Calculations on Fe4CoNi3B4 [Amm2] with SOGGA (remark: doubtful: it includes the strain energy of another functional's geometry) yield an enthalpy of formation of -0.35 eV atom⁻¹.
Calculations on Ba2MgMnO6 [Fm-3m] with PBEsol+DMFT yield a theoretical E_g of 0.00 eV.